Task: estimate the scalar-relativistic r2SCAN result for a pair of neutral Cu and Rh atoms in vacuum (lowest electronic state identified).
Answer: HOMO eigenvalue at an interatomic distance of 0.3 Å -4.86 eV, HOMO eigenvalue at an interatomic distance of 0.35 Å -5.16 eV, HOMO eigenvalue at an interatomic distance of 0.4 Å -5.19 eV, HOMO eigenvalue at an interatomic distance of 0.45 Å -4.91 eV, HOMO eigenvalue at an interatomic distance of 0.5 Å -4.28 eV and HOMO eigenvalue at an interatomic distance of 0.6 Å -4.66 eV

Q: What does scalar-relativistic r2SCAN give for a pair of neutral C and Tc atoms in vacuum (lowest electronic state identified)?
A: The HOMO eigenvalue at an interatomic distance of 1 Å is -2.99 eV, the HOMO eigenvalue at an interatomic distance of 1.1 Å is -3.29 eV, the HOMO eigenvalue at an interatomic distance of 1.2 Å is -3.66 eV, the HOMO eigenvalue at an interatomic distance of 1.3 Å is -4.45 eV and the HOMO eigenvalue at an interatomic distance of 1.4 Å is -4.67 eV.